Calculated properties

With transition-state theory on rev-vdW-DF2//r²SCAN+rVV10 (no better than guessing on published processes), we obtain for the initial uptake of bis(cyclopentadienyl)dihydridomolybdenum after the inhibitor acetylacetone (enol) (100 Pa; a full layer wherever it stays) on bare TiN(100) vs. a-SiO2, σ(OH) = 4.1 nm⁻² (at 10 Pa precursor) (remark: this method missed its lab check on sticking probabilities; first steps on ideal surfaces, not a film's selectivity; one patch of a glass that a learned potential made; the limits are for a further step that takes 1 s or no time; the slab has a lower form; this approach missed its lab check on selectivity; uptake on SiO2 may be too high; uptake on TiN(100) may be too low) a lower bound on log10 of the TiN(100):SiO2 uptake-rate ratio at 150 °C of -58.9, a lower bound on log10 of the TiN(100):SiO2 uptake-rate ratio at 250 °C of -47.7, an upper bound on log10(r_TiN(100)/r_SiO2) at 150 °C of -55.9 and an upper bound on log10(r_TiN(100)/r_SiO2) at 250 °C of -45.3.